Calculated properties

[r2SCAN+rVV10] clean W(110) surface, reaction Hf(NMe2)4 → C8H23HfN4* + H* (by C-H scission; Hf(NMe2)4 = tetrakis(dimethylamido)hafnium) at a full inhibitor layer of benzenethiol (bound by PhSH → C6H5* + S* + ½ H2; 2.0 per nm²), less one molecule per cell,, slab cell with a surface area of 1.48 nm²: TS bond length of the reacting C–H pair = 1.47 Å, TS bond length of the reacting H–W pair = 1.82 Å, TS bond length of the reacting C–W pair = 2.44 Å
[r2SCAN+rVV10] clean Ru(0001) surface, reaction Ru(EtCp)(dmpd) → C14H19Ru* + H* (by C-H scission; Ru(EtCp)(dmpd) = (2,4-dimethylpentadienyl)(ethylcyclopentadienyl)ruthenium) at a full inhibitor layer of acetylacetone (enol) (bound by Hacac → C5H7O2* + ½ H2; 2.5 per nm²), slab cell with a surface area of 1.57 nm² (remark: the inhibitors move aside, over an unknown barrier): TS bond length of the reacting C–H pair = 1.66 Å, TS bond length of the reacting H–Ru pair = 1.70 Å, TS bond length of the reacting C–Ru pair = 2.35 Å